TiMo4AlC2 in P-6m2 was studied in r2SCAN+SOC, where its formation energy per atom equals -0.16 eV atom⁻¹.
Within DFT (PBEsol), the cesium rubidium magnesium arsenide CsRbMg<sub>2</sub>As<sub>2</sub> in P4mm is found to have an elastic stiffness constant C<sub>13</sub> of 12.62 GPa, an elastic stiffness constant C<sub>33</sub> of 26.46 GPa, an elastic stiffness constant C<sub>44</sub> of 10.91 GPa, a VRH Poisson's ratio of 0.213, an isotropic aggregate V<sub>P</sub> of 3.331 km/s and an aggregate shear-wave velocity V<sub>S</sub> of 2.012 km/s.
Within HSE06 hybrid DFT, Rb<sub>2</sub>CdF<sub>2</sub>Cl<sub>2</sub> in I4/mmm (under 1.5 GPa) is found to have an average volume per atom of 23.2 A^3/atom.
Within PET-OMAD-S (machine-learned potential), intermetallic Ta<sub>10</sub>PdPt in C2/m (remark: doubtful: the cell and its end members may not have kept one structure) is found to have an enthalpy of mixing ΔH<sub>mix</sub> from the Cmmm end members Ta<sub>5</sub>Pd and Ta<sub>5</sub>Pt of -2.569 meV atom⁻¹.